First-principles data

Within r2SCAN, Sr4GaBi (space group C2/c) is found to have a mean Bader basin volume (Sr) of 29.5 Å³, a mean Bader basin volume (Ga) of 54.2 Å³ and a mean Bader basin volume (Bi) of 69.6 Å³.
In3GaSn3 (space group P-1) was studied in r2SCAN, where its mean Bader basin volume (In) equals 25.3 Å³, its mean Bader basin volume (Ga) equals 21.4 Å³ and its mean Bader basin volume (Sn) equals 28.0 Å³.
Within r2SCAN, CaCoSi2 (space group Cmcm) is found to have a mean Bader basin volume (Ca) of 13.4 Å³, a mean Bader basin volume (Co) of 15.2 Å³ and a mean Bader basin volume (Si) of 18.5 Å³.
Within r2SCAN, Sc2Co3Ga9 (space group C2/c) is found to have a mean Bader basin volume (Sc) of 11.3 Å³, a mean Bader basin volume (Co) of 14.0 Å³ and a mean Bader basin volume (Ga) of 15.5 Å³.
Zr5Au3 (space group P63/mcm) was studied in r2SCAN, where its mean Bader basin volume (Zr) equals 16.7 Å³ and its mean Bader basin volume (Au) equals 27.7 Å³.
FeRhPt14 (space group Amm2) was studied in r2SCAN, where its mean Bader basin volume (Fe) equals 9.6 Å³, its mean Bader basin volume (Rh) equals 13.8 Å³ and its mean Bader basin volume (Pt) equals 15.6 Å³.
CaAg2GeBr6 (space group C2/c) was studied in r2SCAN+rVV10, where its mean Bader basin volume (Ag) equals 22.2 Å³, its mean Bader basin volume (Ca) equals 13.9 Å³, its mean Bader basin volume (Ge) equals 18.1 Å³ and its mean Bader basin volume (Br) equals 35.7 Å³.
Within r2SCAN, Mn4AuGeN2 (space group P-6m2) is found to have a mean Bader basin volume (Mn) of 10.0 Å³, a mean Bader basin volume (Au) of 21.0 Å³, a mean Bader basin volume (Ge) of 18.6 Å³ and a mean Bader basin volume (N) of 10.8 Å³.
Within r2SCAN, Sr2Al3Ge (space group R-3m) is found to have a mean Bader basin volume (Sr) of 19.2 Å³, a mean Bader basin volume (Al) of 22.8 Å³ and a mean Bader basin volume (Ge) of 30.7 Å³.
Within r2SCAN, Er5NiPb3 (space group P63/mcm) is found to have a mean Bader basin volume (Er) of 18.4 Å³, a mean Bader basin volume (Ni) of 22.9 Å³ and a mean Bader basin volume (Pb) of 39.4 Å³.
Within r2SCAN+rVV10, C12H16O6 (space group P-1) is found to have a mean Bader basin volume (C) of 7.2 Å³, a mean Bader basin volume (H) of 6.4 Å³ and a mean Bader basin volume (O) of 16.1 Å³.
Within r2SCAN+U, Ba2ScUO6 (space group Fm-3m) is found to have a mean Bader basin volume (Ba) of 23.2 Å³, a mean Bader basin volume (Sc) of 8.3 Å³, a mean Bader basin volume (U) of 14.6 Å³ and a mean Bader basin volume (O) of 14.2 Å³.
Within r2SCAN+rVV10, C12H16ClN3O2S (space group P-1) is found to have a mean Bader basin volume (C) of 8.6 Å³, a mean Bader basin volume (H) of 5.5 Å³, a mean Bader basin volume (O) of 17.5 Å³, a mean Bader basin volume (N) of 13.6 Å³, a mean Bader basin volume (S) of 25.6 Å³ and a mean Bader basin volume (Cl) of 31.0 Å³.
Within r2SCAN, Ba5SrPt3 (space group P2/m) is found to have a mean Bader basin volume (Ba) of 39.7 Å³, a mean Bader basin volume (Sr) of 36.3 Å³ and a mean Bader basin volume (Pt) of 49.5 Å³.
Within r2SCAN, HfTi2Ir (space group Immm) is found to have a mean Bader basin volume (Hf) of 16.4 Å³, a mean Bader basin volume (Ti) of 12.8 Å³ and a mean Bader basin volume (Ir) of 26.4 Å³.
H2SeO4 (space group P212121) was studied in r2SCAN+rVV10, where its mean Bader basin volume (H) equals 1.3 Å³, its mean Bader basin volume (Se) equals 8.2 Å³ and its mean Bader basin volume (O) equals 16.2 Å³.